Simulation summary

compound, case, theory, remark, PE vs. resting slab + distant projectile [eV]
dimerized Si(100) (2×1) with a single Br chemisorbed on every dimer atom, "one impact of a neutral 25 eV Br atom, at the instant of maximum force on the projectile, normal incidence onto a 0 K slab, aimed 0.1 Å from the highest Si, flight line 0.77 Å from Br (2.1 Å above the top) and 0.10 Å from Si (at the top)", HSE06 on r²SCAN geometries, "not checked against measurements; one trajectory, not a mean", 10.19